Computed values

hybrid DFT (HSE06) predicts that Pd₈Te₇Cl [Cm, monoclinic] (close pair) has a density of states within about 0.4 eV of the Fermi level of 0.412 states/eV per atom.
HSE12 gives TiRh₂Sn intermetallic [Immm, orthorhombic] a density of states within about 0.4 eV of the Fermi level of 0.155 states/eV per atom.
rev-vdW-DF2 predicts that Cd at the Ga position (Cd_Ga) in Pt₄GaSn intermetallic [P4/mmm, tetragonal] (1 in 4) has a density of states within about 0.4 eV of the Fermi level of 0.388 states/eV per atom.
SCAN+rVV10 predicts that W₂Ru₄IrPt intermetallic [Amm2, orthorhombic] has a density of states within about 0.4 eV of the Fermi level of 0.483 states/eV per atom.
DFT (r2SCAN) predicts that strontium niobium oxide (SrNb₅O₈) [P4/m, tetragonal] has a density of states within about 0.4 eV of the Fermi level of 0.167 states/eV per atom.
DFT (PBEsol) predicts that Zn substituting for Cu in TiCoCuAl [F-43m] (1 in 8) has a density of states within about 0.4 eV of the Fermi level of 0.726 states/eV per atom.
rVV10 gives MoNbS₂Se₂ [Imm2, orthorhombic] a density of states within about 0.4 eV of the Fermi level of 0.405 states/eV per atom.
DFT (PBEsol) predicts that CoGa₂ intermetallic [Fm-3m, cubic] has a density of states within about 0.4 eV of the Fermi level of 0.615 states/eV per atom.
DFT (PBEsol) predicts that a neutral Ba vacancy in Ba2PtInO6 [Fm-3m] (30-atom cell) has a density of states within about 0.4 eV of the Fermi level of 0.653 states/eV per atom.
optPBE-vdW gives a neutral Ca vacancy defect (Vac_Ca) (next to 2 Ba, 4 Ca and 6 Sr) in Ba₂Sr₃Ca₄ intermetallic [C2/m, monoclinic] (36-atom cell) a density of states within about 0.4 eV of the Fermi level of 1.476 states/eV per atom.
hybrid DFT (HSE06) predicts that scandium silicide (Sc₃Si₅) [P31m, trigonal] has a density of states within about 0.4 eV of the Fermi level of 0.307 states/eV per atom.
DFT (PBEsol) predicts that neutral interstitial B (Bᵢ) in ScPtZn intermetallic [Cmcm, orthorhombic] (36-atom cell) has a density of states within about 0.4 eV of the Fermi level of 0.493 states/eV per atom.